First-principles data

| Crystal | Space group | Method | Result |
|---|---|---|---|
| ordered Hf0.5Zr0.5VAs | I4mm | r2SCAN meta-GGA | V spin moment magnitude (with SOC) 1.05 μB |
| K2AcPuO6 | P21/c | r2SCAN+U | Pu spin moment magnitude (with SOC) 1.17 μB |